Sc₃NbN₄ (Pm3̄m) by PBEsol -> crystal density 5.457 g/cc, average nearest-neighbor distance 2.210 angstrom, lattice constant a 4.420 angstrom, average nearest-neighbor distance at the 6-coordinate Nb site 2.210 angstrom